{"compound": "monoclinic HfO2", "space_group": "P21/c", "system": "niobium–scandium defect pair (Nb(Hf)–Sc(Hf)), charge +1, spin 1/2, about C1 symmetry, nucleus: Hf with 7 O at 2.03 to 2.23 Å, 2.15 Å from the atom with the most spin", "method": "r²SCAN on HSE06 geometries", "remark": "the isotropic part lacks core polarization", "¹⁷⁷Hf isotropic hyperfine parameter a_iso [MHz]": -17.3, "dipolar ¹⁷⁷Hf hyperfine coupling constant T (A∥ = a_iso + 2T) [MHz]": -0.58}